yttrium-doped ZrO2 in the polar Pca2_1 phase, Y on 6.25% of cation sites with compensating V_O on 1.56% of O sites, ε = +2% (biaxial), (111) film, Zr30Y2O63 SQS supercell, uniform P reversal, spacer and polar layers trading places; r²SCAN+rVV10; average anion displacement during polarization switching, measured against the cations: 0.456 angstrom; effective anion charge averaged over the switching path: -1.96 e
barium-doped HfO2 in the polar Pca2_1 phase, Ba on 3.12% of cation sites with compensating V_O on 1.56% of O sites, ε = -2% (biaxial), (111) film, Hf31BaO63 SQS supercell, uniform P reversal, spacer and polar layers trading places; r²SCAN+rVV10; average anion displacement during polarization switching, measured against the cations: 0.558 angstrom; effective anion charge averaged over the switching path: -1.95 e
polar orthorhombic (Pca21) Hf0.5Zr0.5O2 with Y on 3.12% of the cation sites and Ta on 3.12% of the cation sites, stress-free, one quasi-random Hf15Zr15YTaO64 cell, uniform polarization reversal through the tetragonal structure; r²SCAN+rVV10; average anion displacement during polarization switching, measured against the cations: 0.572 angstrom; effective anion charge averaged over the switching path: -1.96 e
lead-doped Hf0.5Zr0.5O2 in the polar Pca2_1 phase, Pb on 6.25% of cation sites with compensating V_O on 3.12% of O sites, fully relaxed, one Hf15Zr15Pb2O62 SQS, uniform shift-across (SA) switching path through Pbcm, O passing through the cation planes; r²SCAN+rVV10; average anion displacement during polarization switching, measured against the cations: 0.664 angstrom; effective anion charge averaged over the switching path: -2.09 e
magnesium-doped ZrO2 in the polar Pca2_1 phase, Mg on 3.12% of cation sites with compensating V_O on 1.56% of O sites, Zr31MgO63 SQS (one configuration), (111) film strained biaxially by +2%, collective polarization reversal, anions crossing the cation planes, Pbcm-mediated; r²SCAN+rVV10; average anion displacement during polarization switching, measured against the cations: 0.768 angstrom; effective anion charge averaged over the switching path: -2.00 e
wurtzite Al0.67Sc0.33N with La on 8.33% of the cation sites, stress-free, one quasi-random Al28Sc16La4N48 cell, uniform polarization reversal through the layered hexagonal structure; r²SCAN+rVV10; average anion displacement during polarization switching, measured against the cations: 1.064 angstrom; effective anion charge averaged over the switching path: -2.99 e
polar orthorhombic (Pca21) HfO2 with Er on 12.5% of the cation sites and compensating vacancies on 3.12% of the O sites, stress-free, one quasi-random Hf28Er4O62 cell, uniform polarization reversal with the polar and spacer layers swapping roles; r²SCAN+rVV10; average anion displacement during polarization switching, measured against the cations: 0.487 angstrom; effective anion charge averaged over the switching path: -1.96 e
polar orthorhombic (Pca21) HfO2 with Ta on 12.5% of the cation sites and N on 6.25% of the anion sites, stress-free, one quasi-random Hf28Ta4O60N4 cell, uniform polarization reversal through the tetragonal structure; r²SCAN+rVV10 (remark: the tetragonal structure is distorted); average anion displacement during polarization switching, measured against the cations: 0.572 angstrom; effective anion charge averaged over the switching path: -1.96 e
Ge-doped wurtzite GaN with Ge on 6.25% of cation sites and charge-compensating vacancies on 2.08% of cation sites, zero external stress, single Ga44Ge3N48 SQS cell, concerted ferroelectric switching via layered hexagonal geometry; r²SCAN+rVV10; average anion displacement during polarization switching, measured against the cations: 1.277 angstrom; effective anion charge averaged over the switching path: -2.97 e
zinc-doped ZrO2 in the polar Pca2_1 phase, Zn on 3.12% of cation sites with compensating V_O on 1.56% of O sites, fully relaxed, one Zr31ZnO63 SQS, uniform shift-across (SA) switching path through Pbcm, O passing through the cation planes; r²SCAN+rVV10; average anion displacement during polarization switching, measured against the cations: 0.710 angstrom; effective anion charge averaged over the switching path: -2.00 e
Hf0.5Zr0.5O2 (polar orthorhombic, Pca2_1) co-doped with La on 3.12% and Al on 3.12% of cation sites, with charge-compensating vacancies on 1.56% of the O sublattice, fully relaxed, one Hf15Zr15LaAlO63 SQS, uniform shift-across (SA) switching path through Pbcm, O passing through the cation planes; r²SCAN+rVV10; average anion displacement during polarization switching, measured against the cations: 0.712 angstrom; effective anion charge averaged over the switching path: -2.02 e
antimony-doped ZrO2 in the polar Pca2_1 phase, Sb on 6.25% of cation sites with compensating V_O on 1.56% of O sites, stress-free cell, one SQS of composition Zr30Sb2O63, uniform +P to -P reversal, polar ↔ spacer layers; r²SCAN+rVV10; average anion displacement during polarization switching, measured against the cations: 0.527 angstrom; effective anion charge averaged over the switching path: -1.92 e
manganese-doped Hf0.5Zr0.5O2 in the polar Pca2_1 phase, Mn on 3.12% of cation sites with compensating V_O on 1.56% of O sites, stress-free cell, one SQS of composition Zr16Hf15MnO63, uniform +P to -P reversal, polar ↔ spacer layers; r²SCAN+rVV10; average anion displacement during polarization switching, measured against the cations: 0.552 angstrom; effective anion charge averaged over the switching path: -1.96 e
polar orthorhombic (Pca21) Hf0.5Zr0.5O2 with Ca on 3.12% of the cation sites and compensating vacancies on 1.56% of the O sites, (001) film at +1% biaxial strain, one quasi-random Zr16Hf15CaO63 cell, uniform polarization reversal with the polar and spacer layers swapping roles; r²SCAN+rVV10; average anion displacement during polarization switching, measured against the cations: 0.521 angstrom; effective anion charge averaged over the switching path: -1.92 e